Cs<sub>3</sub>La<sub>3</sub>S<sub>3</sub>SeTe<sub>2</sub> (space group Cm) by GGA-PBEsol -> bulk modulus 34 GPa
Pb<sub>3</sub>Se<sub>3</sub>SnTe (space group R3m) by DFT-LDA -> lowest optical phonon at the zone centre (negative if imaginary) 33.53 cm⁻¹
bismuth niobate (space group Cmc2<sub>1</sub>), under biaxial strain of -1% in the (001) plane by GGA-PBEsol -> lowest optical phonon at the zone centre (negative if imaginary) 25.55 cm⁻¹, mean electronic relative permittivity 6.581, long-wavelength refractive index (mean over directions) 2.565
P<sub>2</sub>ScZr (space group P4/mmm) by GGA-PBEsol -> density of states within about 0.2 eV of the Fermi level 0.346 states/eV per atom, mean Fermi velocity 7.025 10⁵ m/s, shear modulus (Hill average) 76.92 GPa, Young's modulus (Hill average) 191.9 GPa, elastic constant C11 223.5 GPa, elastic constant C12 115.7 GPa